{"formula": "LaAlSi", "sg": "I41md, #109", "case": "+1.2% equibiaxial strain in (001)", "xc": "LDA", "lattice strain perpendicular to the (001) planes [%]": -0.759}
{"formula": "Ge2HfZrO6", "sg": "P4/mmm, #123", "case": "at 10 GPa", "xc": "SevenNet-l3i5 (machine-learned potential)", "cell volume per atom [Å³ per atom]": 13.2}